First-principles data

Crystal, System, Method, Remark, Deuterium kinetic isotope effect (kH/kD) on the forward rate constant at 125 °C, Deuterium kinetic isotope effect (kH/kD) on the forward rate constant at 400 °C, "Reverse-rate isotope ratio, H over D, at T = 125 °C", "Reverse-rate isotope ratio, H over D, at T = 400 °C"
near-interface N-Ga3 dangling bond for HfO2 on GaN(0001), "1.2 Å into the GaN from interface 2, the N face, (000-1), of GaN against HfO2, total charge +1, reaction: among the atoms of N-H + H on an anion, a step that breaks N-H and O-H and forms N-H and O-H", r2SCAN + harmonic transition-state theory, "one path at one site in one model; a more direct path may be much lower; only H's modes are counted, with one too many at the saddle; no tunnelling; not checked against measurements", 2.5, 1.7, 2.5, 1.7
V_O near the Al2O3/Al0.25Ga0.75N(0001) interface, "2.9 Å into the amorphous Al2O3 from interface 2, the N face, (000-1), of Al0.25Ga0.75N against Al2O3, total charge +1, reaction: H in the O vacancy → the vacancy + H on a nearby anion", r2SCAN + harmonic transition-state theory, one path at one site in one model; only H's modes are counted; no tunnelling; not checked against measurements, 2.1, 1.7, 3.8, 2.4
missing O atom near the interface of a GeO2 film on Ge(001), "0.6 Å into the amorphous GeO2 from interface 1, total charge 0, reaction: among the atoms of Ge-Ge + HCl, a step that breaks Ge-Ge and O-H and forms Ge-Cl, Ge-O, Ge-H and Ge-O", r2SCAN + harmonic transition-state theory, "one path at one site in one model; a more direct path may be much lower; may include a change elsewhere in the stack; only H's modes are counted, with one too many at the saddle; no tunnelling; not checked against measurements", 3.0, 1.6, 2.1, 1.4
"near-interface As dangling-bond trap with Al, Ga and In back bonds (one of each) for Al2O3 on As-terminated In0.5Ga0.5As(001)", "1.0 Å into the In0.5Ga0.5As from interface 2, the lower As-terminated (001) face of In0.5Ga0.5As against Al2O3, total charge 0, reaction: As-H → bare As + H on a nearby anion", r2SCAN + harmonic transition-state theory, "one path at one site in one model; may include a change elsewhere in the stack; more than one step, with one saddle converged; only H's modes are counted; no tunnelling; not checked against measurements", 2.3, 1.8, 4.9, 2.7